Computed values

## IrAl (Pm-3m), free-standing 0.64 nm thick (110) film, 3 atomic layers, with 7.9 H atoms/nm² adsorbed in an ordered layer on the top face, 300 K, current along [1-10]
DFT-r2SCAN results
remark: not checked against measurements
G_ball/W: 4.39 G₀/nm
specific ballistic conductance G_b/A: 0.535 ×10¹⁵ S/m²
ratio of ballistic conductance per cross-sectional area to that of the bulk: 1.75
conductivity normalised by its bulk value at the same constant τ: 1.21
ballistic conductance relative to the clean film along the same crystal direction: 0.632

## fluorinated α-Al2O3(0001), with 15.3 bridging F per nm², etch step *AlF3 + HF(g) → *AlF3-F + H (on 1 O) (HF splitting its H-F bond), periodic slab with a lateral area of 1.37 nm²
transition-state theory on RPBE//r2SCAN+rVV10 results
remark: not checked against measurements; a lower path may exist; a surface atom is also pulled from its site
log10 of the forward rate per vacant site (s⁻¹) from the gas at a reactant partial pressure of 1 Torr and 25 °C: -71.0
log10 of the forward rate per vacant site (s⁻¹) from the gas at a reactant partial pressure of 1 Torr and 250 °C: -39.3
log10 of the forward rate per vacant site (s⁻¹) from the gas at a reactant partial pressure of 1 Torr and 600 °C: -22.5

## cubic IrMgLa4 (F-43m, #216), r2SCAN-relaxed structure
r2SCAN+SOC results
average Fermi velocity: 1.73 ×10⁵ m/s

## OH-terminated m-HfO2(-111) (terminal OH: 2.3 nm⁻², bridging OH: 2.3 nm⁻²), Hf atom (in HfI2; bonded to 2 I, and to 3 O of the surface) of the adsorbed product of the step O-H* + O-HfI3* → (O)2HfI2* + HI (earlier: HfI4 binds at O-H and loses I as HI), adsorbate coverage of 0.76 per nm²
PBEsol ΔSCF on r2SCAN+rVV10 geometries results
remark: its lab check passed, but had no case like this; the product may have lower forms; less sure for a transition metal in a compound
E_B(Hf 4f7/2) − E_B(substrate Hf 4f7/2): -0.23 eV

## the gas-phase dissociative electron attachment e⁻ + InBr3(CO) → InBr2(CO) + Br⁻
B2GP-PLYP-D3(BJ)//ωB97X-D3(BJ) results
remark: not checked against measurements
thermodynamic threshold energy at 0 K: 0.02 eV

## Al(CH3)2Cl adsorbed on Al-terminated θ-CuAl2(001) precovered with 8.2 Cl per nm², 1.46 nm² cell
r2SCAN+rVV10//rev-vdW-DF2 results
remark: the same calculation in rev-vdW-DF2 missed its lab check on clean surfaces; the surface itself rearranges
adsorption energy E_ads (negative = bound): -0.42 eV

## the gas-phase reaction SiMe3(OSiH3) → SiMe2(OSiH3) + Me
r2SCAN-D4//PBE0-D3(BJ) results
enthalpy of bond dissociation at 298 K: 363.5 kJ/mol

## elementary step CH2CHC* → CHCHC* + H* on the Si-terminated (210) surface of HfSi (cell with b < c < a)
RPBE//rev-vdW-DF2 results
remark: not checked against measurements
reaction energy for separately adsorbed reactants and products: 0.43 eV

## gas-phase reaction SiH3Me + HF → SiH2MeF + H2
transition-state theory on ωB97M-V//PBE0-D3(BJ) results
remark: not checked against measurements; the barrier from the reactants' complex may be much higher
log10 of the rate per molecule in s⁻¹ at a co-reactant partial pressure of 100 Pa and 200 °C: -9.6
log10 of the rate per molecule in s⁻¹ at a co-reactant partial pressure of 100 Pa and 300 °C: -7.3
log10 of the rate per molecule in s⁻¹ at a co-reactant partial pressure of 100 Pa and 400 °C: -5.6

## a-InGaZnO4 (cooling rate 3 K/ps), O atom (bonded to 1 In and 2 Ga; 2.58 Å from the defect) at an O vacancy holding two H (charge +2; as one H on metal and a hydroxyl; the missing O was bonded to 3 In and 1 Zn; nearest metals In at 2.1 Å, In at 2.1 Å, In at 2.6 Å, Zn at 2.7 Å and Ga at 3.2 Å)
DFT-r2SCAN results
remark: such values missed their lab check; a learned potential made the glass
electric quadrupole coupling constant C_Q of the O-17 nucleus: 5.59 MHz
EFG asymmetry parameter η: 0.71

## a Si dangling bond (backed by three Si) near the interface of Al2O3 on Si(001), 0.9 Å into the Si from interface 1, the upper (001) face of Si against Al2O3, total charge 0, reaction: Si• + HF → Si-F + H
r2SCAN+rVV10 results
remark: one path at one site in one model; the released atom ends up bonded, not free; more than one step, with one saddle converged; not checked against measurements
apparent activation energy relative to the separated neutral dangling bond and gas-phase HF: -0.04 eV

## amorphous oxide with a metal composition of In:Ga:Zn = 1:2:1, Zn atom (bonded to 4 O; 3.25 Å from the defect) at interstitial H (charge -1; as a hydroxyl; nearest metals Ga at 2.5 Å, Ga at 2.6 Å, Zn at 2.6 Å, In at 2.8 Å and Ga at 2.8 Å)
HSE06 on r2SCAN geometries results
remark: such values missed their lab check; a learned potential made the glass; it may ionize in a larger cell; metals trap two of the electrons, and in HSE06 such forms are almost never as stable as charge +1
⁶⁷Zn quadrupolar coupling constant C_Q: 25.9 MHz